DFT results

Compound  Space group  System  Theory  Result  measured
GaTaSe<sub>4</sub> (gallium tantalum selenide)  P2/c  at the lattice parameters of InTaSe<sub>4</sub>  HSEsol  calculated smallest direct gap 0.957 eV  -
zircon-type ZrSiO<sub>4</sub>  -  +4.5% (110) biaxial strain, out-of-plane dimension fixed  GGA-PBEsol  static dielectric constant 18  unstrained ZrSiO4 (zircon, I41/amd): static permittivity 12 (293 K)